[the study of a defect (r²SCAN+rVV10, against HSE06's band edges, with one trapped carrier's self-interaction removed)] monoclinic CdZn2Se3 (space group Cc), Ag_Zn center: E_f(defect) at EF = (EV + EC)/2 for the most favorable chemical potentials = 0.44 eV, E_form (lowest-energy defect site, midgap EF, growth conditions favouring the defect) = 0.44 eV
[the study of a defect (r²SCAN+rVV10, against HSE06's band edges)] tetragonal Al2GeTe (space group I-42d), Mn_Al center: E_f(defect) at EF = (EV + EC)/2 for the most favorable chemical potentials = 1.57 eV
[the study of a defect (r²SCAN, against HSE06's band edges)] cubic La3Sb5O12 (space group I-43m), Fe_Sb center: E_f(defect) at EF = (EV + EC)/2 for the most favorable chemical potentials = 1.02 eV
[the study of a defect (r²SCAN+rVV10, against HSE06's band edges)] monoclinic InGa2As3 (space group Cc), Fe_Ga center: E_f(defect) at EF = (EV + EC)/2 for the most favorable chemical potentials = 0.97 eV, E_form (lowest-energy defect site, midgap EF, growth conditions favouring the defect) = 0.97 eV
[the study of a defect (r²SCAN+rVV10, against HSE06's band edges)] 2H-WS2 (space group P63/mmc), Cl on S's site: E_f(defect) at EF = (EV + EC)/2 for the most favorable chemical potentials = 1.26 eV
[the study of a defect (r²SCAN, against HSE06's band edges)] monoclinic tantalum oxynitride (TaON) (space group C2/m), Cu_i center: E_f(defect) at EF = (EV + EC)/2 for the most favorable chemical potentials = 0.53 eV, interstitial E_f at EF = Eg/2 (elemental chemical potential) = 0.53 eV
[the study of a defect (r²SCAN+rVV10, against HSE06's band edges)] monoclinic Cu2HgSiTe3S (space group Cm), N_i center: E_f(defect) at EF = (EV + EC)/2 for the most favorable chemical potentials = 3.92 eV, interstitial E_f at EF = Eg/2 (elemental chemical potential) = 1.76 eV
[the study of a defect (r²SCAN, against HSE06's band edges)] monoclinic boron carbide (B4C) (space group Cm), Fe_C center: E_f(defect) at EF = (EV + EC)/2 for the most favorable chemical potentials = 3.66 eV